Simulation summary

| Compound | Space group | System | Theory | Remark | Result |
|---|---|---|---|---|---|
| potassium thallium copper chloride (KTlCu2Cl4) | I222, no. 23 | - | DD-RSH-CAM | - | computed electronic band gap 5.81 eV |
| InGa5Se5S | Cm, no. 8 | - | DFT (LDA) | - | electron effective mass 0.11 m0 |
| niobium gold carbide (Nb2AuC) | R3m, no. 160 | - | rev-vdW-DF2 | - | average volume per atom 15.0 A^3/atom |
| Hg3S2Se | Imm2, no. 44 | - | Stillinger-Weber (force field) | - | average volume per atom 26.1 A^3/atom |
| gallium aluminum sulfide (GaAlS3) | R3c, no. 161 | - | MS-PBEl | - | average volume per atom 17.9 A^3/atom |
| barium lanthanum niobium oxide (Ba2LaNbO6) | R-3, no. 148 | +1.6% (0001) biaxial strain | DFT-r2SCAN | without LO-TO splitting | top zone-centre optical mode 745 cm⁻¹ |
| LuAuO2 | P63/mmc | - | DFT-HSE06 | doubtful | hole effective mass (harmonic mean over directions) 0.681 m0 |
| titanium digermanide | I4/mmm, no. 139 | fixed WGe2 cell | DFT-HSE06 | - | lowest q = 0 optical phonon frequency ν_opt (minus sign if imaginary) 146.9 cm⁻¹ |